{"compound": "MnIr3Al2", "space_group": "P4/mmm", "system": "Sn substituting for Al, 1 in 8", "method": "PBEsol+DMFT", "largest lasting moment of a d shell in the paramagnet [μB]": 3.893, "largest instantaneous moment of a d shell [μB]": 4.003}
{"compound": "gamma-TiAl", "space_group": "P4/mmm", "method": "PBEsol+DMFT", "largest lasting moment of a d shell in the paramagnet [μB]": 0.295, "largest instantaneous moment of a d shell [μB]": 1.658}
{"compound": "Sb4Te3", "space_group": "C2/m", "system": "Sb-site Mo (Mo_Sb) (site 4 of 4), 1-in-24 replacement", "method": "PBEsol+DMFT", "largest lasting moment of a d shell in the paramagnet [μB]": 2.704, "largest instantaneous moment of a d shell [μB]": 3.003}
{"compound": "Fe6GaAl", "space_group": "P4/mmm", "system": "Ge substituting for Al, 1 in 4", "method": "PBEsol+DMFT", "largest lasting moment of a d shell in the paramagnet [μB]": 1.760, "largest instantaneous moment of a d shell [μB]": 2.312}
{"compound": "Cr-Rh compound Cr5Rh", "space_group": "P4/mmm", "system": "(110) facet, slab thickness = 8.0 Å", "method": "PBEsol+DMFT", "largest lasting moment of a d shell in the paramagnet [μB]": 2.169, "largest instantaneous moment of a d shell [μB]": 2.936, "mass enhancement of the quasiparticles": 2.250}
{"compound": "ordered MnAl0.5Ga2.5", "space_group": "C222", "method": "PBEsol+DMFT", "largest lasting moment of a d shell in the paramagnet [μB]": 2.566, "largest instantaneous moment of a d shell [μB]": 2.988}
{"compound": "Pd-Pt-Al-In compound Pd4Pt2AlIn", "space_group": "I4/mmm", "method": "PBEsol+DMFT", "largest lasting moment of a d shell in the paramagnet [μB]": 0.037, "largest instantaneous moment of a d shell [μB]": 0.721, "mass enhancement of the quasiparticles": 1.036}
{"compound": "LiNbO2", "space_group": "P63/mmc", "method": "PBEsol+DMFT", "largest lasting moment of a d shell in the paramagnet [μB]": 0.058, "largest instantaneous moment of a d shell [μB]": 1.512}